First-principles data

compound & system & theory & remark & stable charge with the Fermi level at the VBM of amorphous Si3N4 [e] & stable charge with the Fermi level at the CBM of amorphous Si3N4 [e] \\
\hline
C_Si in the vicinity of the SiO2/Si3N4 heterointerface & 1.8 Å into the amorphous SiO2 from interface 2, at a site bonded to 1 N + 3 O & HSE06 & one site in one model; shallow levels aren't counted; includes a wider rearrangement of the stack; its depth differs with its charge & 0.00 & -2 \\